Computed values

CdZn5O6 (space group P3m1) / PET-OMat-S (machine-learned potential) / cell volume per atom: 13.1 Å3/atom
vanadium(IV) oxide (space group Imma), NSP calculation / DFT (PBEsol) / energy relative to the solution obtained from ferromagnetic initial spins: 107.5 meV per V atom
ordered CdS0.75Se0.25 (space group Pmm2), (001) in-plane biaxial strain of +1.6% / Stillinger-Weber (force field) / strain energy E_s: 4.429 meV per atom / ⟨σ_∥⟩ (tension positive): 1.694 GPa
GST225 (space group Cm), under uniaxial strain of -1.2% in the [010] direction / SevenNet-0 (machine-learned potential) / strain energy E_s: 1.459 meV per atom / applied uniaxial stress (σ > 0 for tension): -1.188 GPa
HfNb2Mo3N6 (hafnium niobium molybdenum nitride) (space group P-6m2), P-6m2 configuration, 0% heteroatomic pairs / DFT (PBEsol) / average DOS within approximately ±0.4 eV of the Fermi level: 0.486 states/eV per atom / total energy with respect to the P3m1-ordered phase: -6.161 meV per atom
Ba2ZrSnO6 (barium zirconium tin oxide) (space group P4/mmm), +2.4% biaxial strain in (110), no Poisson relaxation / rigid-ion Morse (force field) / strain energy E_s: 19.16 meV per atom / ⟨σ_∥⟩ (tension positive): 8.274 GPa
lead titanium oxide (space group R3m), using the BaTiO3 cell parameters / DFT (PBE) (remark: without LO-TO splitting) / maximum zone-center phonon frequency (no LO-TO splitting): 572 cm^-1 [experimental value: unstrained PbTiO3 (tetragonal, P4mm): highest zone-centre phonon = 794 cm⁻¹ (single crystal, A1(LO3) mode, Raman)]
ordered Sn0.2Si0.8C (space group P3m1), +2.25% shear, axes [1-100] and [11-20] / DFT (r2SCAN) / calculated E_g^dir: 2.672 eV
Sn4Ge7Si (space group P3m1) / DFT (r2SCAN) / ΔH_f: 0.08 eV atom⁻¹
rocksalt silver monobromide / DFT (PBEsol) / bulk elastic modulus: 52 GPa [experimental value: bulk modulus = 40.6 GPa (rock salt, 298 K, adiabatic, ultrasonic pulse)]
Pb2ZrSnO6 (space group Amm2) / AM05 (remark: doubtful: it includes the strain energy of another functional's geometry) / total energy with respect to the Pmm2-ordered phase: -9.246 meV per atom
CdZnIn4O8 (cadmium zinc indium oxide) (space group F-43m) / MACE-MPA-0+D3(BJ) (machine-learned potential) / modulus of rigidity (Hill average): 48.56 GPa / E_Hill: 130.3 GPa / elastic stiffness coefficient c11: 182.5 GPa / elastic stiffness coefficient c12: 114.3 GPa / elastic stiffness coefficient c44: 61.55 GPa / Poisson's ratio (Voigt–Reuss–Hill average): 0.342
SnSiGe2 (space group Pm) / PET-OMAD-S (machine-learned potential) / cell volume per atom: 24.5 Å3/atom
HfTa2Mo2C5 (hafnium tantalum molybdenum carbide) (space group C2/m), +4.5% shear, axes [100] and [010] / DFT (PBE) / calculated energy band gap: 0.00 eV
GeSi11 (space group Cm), -2.4% biaxial strain in (001), no Poisson relaxation / DFT (r2SCAN) / mean distance to the closest neighbouring atom: 2.316 Å / minimum first-shell coordination distance d_min of Si: 2.309 Å / maximum first-shell Si–neighbour separation r_max: 2.361 Å
K3YNi2O6 (potassium yttrium nickel oxide) (space group Pnnm) / PBE+U / maximum site-projected spin moment: 1.940 Bohr magnetons